Compound; Space group; Case; Method; Remark; Result
amorphous ternary oxide containing indium and gallium in a mole ratio of 1 to 2; -; "O atom (bonded to 3 In and 1 Ga; 2.74 Å from the defect) at an O vacancy (charge 0; the missing O was bonded to 2 In and 2 Ga; nearest metals Ga at 1.5 Å, In at 1.8 Å, In at 2.2 Å, Ga at 2.5 Å and Ga at 3.7 Å)"; LAK on r2SCAN geometries; "such values missed their lab check; a learned potential made the glass"; electric quadrupole coupling constant C_Q of the O-17 nucleus 3.84 MHz
ZrO2(-111) (monoclinic, hydroxylated, bridging OH at 4.5 nm⁻²); -; "F atom (bonded to Si, and to Zr of the surface; one of 2 alike) of intact adsorbed SiF4, coverage 0.75 per nm²"; r2SCAN on r2SCAN+rVV10 geometries; a bond of the surface opens; "atoms-in-molecules (AIM) charge on F in the ground state -0.85 e; Bader charge on F in the core-hole state, including the charge of the hole -0.05 e; number of electrons gained by the adsorbate on core-hole formation from Bader analysis, which overestimates the charge transfer 0.17; peak-to-peak variation of the initial-state fluorine 1s shift among like atoms 0.34 eV"
(2×1) Si(100) with H on every dimer atom, one each; -; etch step Cl2(g) → Cl (held as an anion, near the surface but with no covalent bond to it) + Cl (on its neighbour Si), with the surface's Si-Si parted (the first reaction of Cl2 near the Si-Si back bond of (*Si)2(*SiH)SiCl), 1.18 nm² cell; r2SCAN+rVV10; "this method missed its lab check on barriers; a lower path may exist; a structure isn't fully relaxed; another bond may react more easily"; "ΔE‡ relative to the adsorbed state 0.55 eV; E_TS relative to the separated reactants 0.28 eV; reverse barrier 0.77 eV; largest cumulative energy rise between any state and a later one on the reaction pathway 0.55 eV"
orthorhombic TiSi (titanium silicide); #62; suspended (010)-oriented film, 1.45 nm in thickness,, 8 atomic layers; RPBE on rescaled r2SCAN geometries; -; DOS at E_F 0.473 states/(eV atom)
Si on Ru's site in amorphous Ru50Ti50; -; mean over sites; PBEsol on r2SCAN geometries; "the same calculation in r2SCAN missed its lab check; a learned potential made the glass; sites were chosen for an easy hop of the host's atom"; vacancy-mechanism activation energy referenced to Ru self-diffusion, ΔE_m − E_b with E_b positive for attraction -0.03 eV
hydroxylated α-quartz SiO2(0001) with 9.7 geminal silanols per nm²; -; "etch step (*O)SiF3 + HF(g) + NH3(g) → *OH + NH3(g) + SiF4(g) (HF breaking the last Si-O back bond, with NH3 as the proton's relay; once the site has reacted with 1 HF), 1.44 nm² cell"; r2SCAN+rVV10; a proton is already shared or passed in the adsorbed state; zero-point vibrational energy correction to the coadsorption energy of both reactants before reaction 0.21 eV
interstitial Mo atom in normal-density a-SiO2 generated by bond switching; -; charge +2, mean over cells' lowest sites; r²SCAN; "this method missed its lab check; the glass is a bond-switching model"; shortest interatomic distance from Mo 2.20 Å
wurtzite AlN; #186; Sc_Al–V_Al, charge -2, spin 1/2, about C1 symmetry, nucleus: Al with 4 N at 1.86 to 1.89 Å, 1.89 Å from the atom with the most spin; r2SCAN on HSE06 geometries; -; "quadrupole coupling constant C_Q(²⁷Al) -4.29 MHz; net unpaired spin inside the atomic Voronoi polyhedron 0.001 electrons"
aminated monoclinic HfO2(001), with 3.8 bridging NH2 and 3.8 bridging OH per nm²; -; "band of the antisymmetric Si-C stretch of CH3 bonded to Si (mixed with the rock of CH3 bonded to Si; 2 modes per cell) at the reacting site after the step N-H* + SiMe3(NMe2) → N-SiMe3* + HNMe2, 1.1 nm² cell"; GGA-PBEsol; the product may have lower forms; mean internuclear distance r of the bonds taking part in the stretch 1.876 Å
atomic I adsorbed on Si-terminated tetragonal MoSi2(112) precovered with 3.6 (Cp) per nm²; -; 1.65 nm² cell; r2SCAN+rVV10//rev-vdW-DF2; "the same calculation in rev-vdW-DF2 missed its lab check on clean surfaces; the search may have missed a lower arrangement of the layer; the clean surface's cell may differ in width"; adsorption energy penalty vs. the clean surface (positive = weaker binding) 0.63 eV
PF/Mo5Si3(110) (Si-terminated); -; -; optB88-vdW//rev-vdW-DF2; the same calculation in rev-vdW-DF2 missed its lab check; formation energy referenced to gas-phase HF, PH3 and H2 -1.45 eV
cyclo[CCH2CH2CHCHCH2CH2CH]* → cyclo[CCH2CH2CHCHCH2CHCH]* + H* on Rh(100); -; -; harmonic transition-state theory on r2SCAN+rVV10//rev-vdW-DF2; the same calculation in rev-vdW-DF2 missed its lab check on barriers; "log10 of the rate constant of the forward reaction in s⁻¹ at 200 °C 13.0; log10 of the rate constant of the forward reaction in s⁻¹ at 300 °C 13.1; log10 of the rate constant of the forward reaction in s⁻¹ at 400 °C 13.1; log10(k_rev/s⁻¹) at 300 °C, per site at unit coverages 6.1"